First-principles data

| Compound | Symmetry | System | measured | Functional | Remark | Result |
|---|---|---|---|---|---|---|
| Ga4As3Bi | C2 | zinc dopant on a gallium site (Zn_Ga) (next to 2 As and 2 Bi), substituted fraction x = 1/24 | - | r²SCAN+D4 | - | calculated energy gap between occupied and unoccupied states 0.000 eV |
| Y2Zr2BiSb | Cmcm | - | - | PBEsol | - | DOS near EF (about ±0.4 eV) 0.893 states/eV per atom; mixing enthalpy with respect to I4/mmm YZrSb and I4/mmm YZrBi 2.718 meV per atom |
| RuPtNi2 | P4/mmm | (110) surface, 11.2 Å film | - | PBEsol | - | DOS near EF (about ±0.2 eV) 1.347 states/eV per atom |
| HgZn4SeTe4 (11-20) surface | R3m | 4.3-Å-thick slab | - | HISS | - | calculated bandgap energy 3.18 eV |
| HfGe3O8 | P2/m | - | - | r2SCAN | - | a 4.511 Å; lattice constant b 2.964 Å; lattice constant c 9.072 Å |
| RbKNaSb (rubidium potassium sodium antimonide) | P-3m1 | (10-10) surface plane, 4.9-Å-thick slab | - | MACE-MPA-0 (machine-learned potential) | - | surface energy σ 0.23 J/m^2 |
| HfPdCuIn intermetallic | F-43m | nickel dopant on a palladium site (Ni_Pd), substituted fraction x = 1/8 | - | HSE06 | - | substitutional energy 0.82 eV |
| SrPt2ZnGe (strontium platinum zinc germanide) | I-4m2 | (100) surface plane, 10.8-Å-thick slab | - | HSE06 | - | calculated bandgap energy 0.00 eV |
| Mo6PtAl intermetallic | P-4m2 | - | - | vdW-DF-C09 | - | DOS near EF (about ±0.4 eV) 0.765 states/eV per atom |
| La2Au3ZnGa4 intermetallic | P-4m2 | germanium dopant on a gallium site (Ge_Ga) (site 1 of 3), substituted fraction x = 1/16 | - | r2SCAN | - | DOS near EF (about ±0.4 eV) 0.417 states/eV per atom |
| HCoOCl | P63mc | (11-20) surface, 8.2 Å film | - | r2SCAN | - | surface energy σ 0.39 J/m^2 |
| KRb3Li4Te4 (potassium rubidium lithium telluride) | I4mm | - | - | r2SCAN | - | Debye temperature ΘD from the average sound velocity 184.6 K |
| Zr3Ni8Al intermetallic | Cm | neutral zirconium vacancy defect (Vac_Zr) (next to 3 Al, 12 Ni and 1 Zr), 36-atom cell, μi = μi(pure element) | - | PBEsol | - | E_f 2.06 eV |
| Y3AgZn2 intermetallic | P4/mmm | (101) surface plane, 6.7-Å-thick slab | - | HSE06 | doubtful: it includes the strain energy of another functional's geometry | surface energy σ 1.35 J/m^2 |
| MgY2Rh4P3 (magnesium yttrium rhodium phosphide) | C222 | zirconium dopant on an yttrium site (Zr_Y), substituted fraction x = 1/6 | - | r2SCAN | - | DOS near EF (about ±0.4 eV) 0.429 states/eV per atom |
| Hf3SiO8 | Immm | - | - | r2SCAN | doubtful: two programs disagree under PBEsol | a 6.175 Å; lattice constant b 6.563 Å; lattice constant c 6.627 Å |
| In3Al3N2As4 | P3m1 | sulfur dopant on an arsenic site (S_As) (site 3 of 4), substituted fraction x = 1/12 | - | r²SCAN+SOC | doubtful: it includes the strain energy of another functional's geometry | substitutional energy -0.83 eV |
| Y2ZnSb4 | P-4m2 | neutral Zn-on-Sb antisite (site 2 of 3), 28-atom cell | - | r2SCAN | - | mean radial shift ⟨Δr⟩ of the defect's first neighbours (negative if inward) -0.031 Å; maximum displacement of a host atom from its unrelaxed position 0.124 Å |
| NbMo3S4Se4 | Cm | sheet, 1-layer | - | HSE06+D3(BJ) | - | calculated bandgap energy 0.00 eV |
| IrRhZnGa intermetallic | F-43m | (110) surface plane, 6.3-Å-thick slab | - | rev-vdW-DF2 | - | E_vac − EF 5.09 eV |
| ZnSe (zinc selenide) | R3m | (11-20) surface plane, 4.0-Å-thick slab | ZnSe (F-43m): surface energy = 0.6 J/m² ((110) face, fracture energy, fracture experiments) | HSEsol | doubtful: it includes the strain energy of another functional's geometry | surface energy σ 0.33 J/m^2 |
| CaTi3Bi4 intermetallic | Fmmm | tungsten dopant on a calcium site (W_Ca), substituted fraction x = 1/4 | - | HSE06 | - | DOS near EF (about ±0.4 eV) 0.354 states/eV per atom |
| Li2Sr2AsP | Pmc2_1 | - | - | r2SCAN | - | cell volume per atom 22.5 Å^3/atom |
| IrRh2 intermetallic | I4_1/amd | (001) surface plane, 17.1-Å-thick slab | - | r2SCAN | - | E_vac − EF 5.40 eV |
| hcp Cu | P6_3/mmc | substitutional aluminum atom (Al_Cu), +1.5% (0001) epitaxial strain, dopant fraction 1/36 | - | PBEsol | doubtful | DOS near EF (about ±0.4 eV) 0.335 states/eV per atom |
| BaPt2Sb2 | C2/m | (110) surface, 19.1 Å film | - | LDA | - | DOS near EF (about ±0.2 eV) 0.519 states/eV per atom |
| YZrBi | I4/mmm | - | - | SevenNet-0 (machine-learned potential) | - | K0 59 GPa |
| NbPt6Sn intermetallic | P4/mmm | neutral platinum-on-niobium antisite defect (Pt_Nb), supercell size: 32 atoms | - | rev-vdW-DF2 | - | DOS near EF (about ±0.4 eV) 0.573 states/eV per atom |
| GaAl2PAs2 (001) surface | Immm | 5.7-Å-thick slab | - | optB88-vdW | - | DOS near EF (about ±0.2 eV) 0.527 states/eV per atom |
| PbGeSn4S4TeSe | Cm | - | - | PET-MAD-S 1.6 (machine-learned potential) | - | cell volume per atom 28.0 Å^3/atom |
| K2LiGaF6 (potassium lithium gallium fluoride) | Fm-3m | zinc dopant on a gallium site (Zn_Ga), substituted fraction x = 1/4 | - | TASK | - | net spin magnetization integrated over the cell 1 μB; highest spin magnetic moment among all atomic sites 0.259 μB |
| V5S8 (vanadium sulfide) | C2/m | silver dopant on a vanadium site (Ag_V) (site 3 of 3), substituted fraction x = 1/10 | - | PBEsol | doubtful | substitutional energy 3.62 eV |